Simulation summary

Q: What does r2SCAN give for Hf3Co2In3(10-10) surface (space group P-62m)?
A: The vacuum work function is 4.22 eV.

Q: What does r²SCAN+rVV10 give for 1T-niobium ditelluride (remark: the magnetic order is undecided)?
A: The total magnetic moment per atom is 0.00 μB per atom.

Q: What does HSE06 give for HfZr2Sb4 (space group I-42d)?
A: The calculated Eg is 0.00 eV.

Q: What does r2SCAN give for Fe2Ga3(11-20) surface (space group P-3m1)?
A: The surface energy γ is 1.35 J m-2.

Q: What does r2SCAN give for SmZrF7 (space group P21)?
A: The rigidity modulus is 30 GPa and the Young's modulus (Y) is 74 GPa.

Task: estimate the r2SCAN result for LuAl3C3 (space group P63/mmc).
Answer: total magnetic moment per atom 0.00 μB per atom

Task: estimate the HSE06 with 15% exact exchange result for CuV6O15 (space group P1) (share: 15).
Answer: HSE06 band gap with 15% exact exchange 0.00 eV

Task: estimate the Boltzmann transport at a constant relaxation time (r²SCAN's bands fitted to HSE06's, with spin-orbit coupling) result for SrCu2GeSe4 (space group Ama2) (temperature: 600, bands: hse06, doping: 19).
Answer: Seebeck coefficient at 600 K and an electron concentration of 10¹⁹ cm⁻³ in the constant relaxation time approximation -386 uV/K, conductivity effective mass m*c for 10¹⁹ cm⁻³ n-type doping at 600 K 0.62 m0, n-type complexity factor Nv*K* at 600 K and n = 10¹⁹ cm⁻³ 2.1, (S²σ)_max for electron doping (CRTA, τ = 10 fs, T = 600 K) 19.4 μW/(cm K²), maximum n-type power factor along the best axis at 600 K (τ = 10 fs) 26.9 μW/(cm K²) and best-to-worst-axis S²σ ratio at 600 K, at the electron concentration that maximises the best-axis S²σ 3.1

Q: What does Boltzmann equation in r²SCAN+rVV10 give for SiTeS (space group P21/c) (remark: relaxed again to an a axis 8% shorter than its try's)?
A: The wave-like tunneling fraction of the lattice thermal conductivity at 300 K from the Boltzmann transport equation with r2SCAN is 3.00 % and the mean fractional phonon linewidth ⟨Γ/ω⟩ at T = 300 K from r²SCAN is 1.3 %.

Task: estimate the r2SCAN result for BaPd2Zn2 (space group Fddd).
Answer: total magnetic moment per atom 0.00 μB per atom

Task: estimate the r2SCAN result for Ag2S (space group P212121) (wavelength: 633, thickness: 10) (remark: only rough, in a semimetal).
Answer: plasma frequency anisotropy ωp,mid/ωp,max along the principal axes 0.69

Q: What does r2SCAN give for MnRhAs (space group P-62m)?
A: The ΔEf is -0.52 eV/atom.

Q: What does HSEsol give for ordered AlSb0.5As0.5 (space group P-4m2)?
A: The calculated smallest direct band-gap energy Eg,dir is 1.28 eV, the calculated fundamental gap including spin–orbit effects is 1.09 eV, the crystallographic density Dx is 4.08 g/cm3 and the energy relative to competing phases is 35 meV/atom.

Task: estimate the r2SCAN result for pyrochlore Lu2Ru2O7.
Answer: rigidity modulus 99 GPa and Young's modulus (Y) 258 GPa

Task: estimate the r2SCAN result for ordered Zr0.5Ti1.5Ge(110) surface (space group I4mm).
Answer: surface energy γ 1.80 J m-2

Q: What does HSE06 give for chalcopyrite silver aluminium telluride?
A: The calculated Eg is 2.09 eV.
In the lab, it shows a band gap of 2.27 eV (chalcopyrite, 300 K).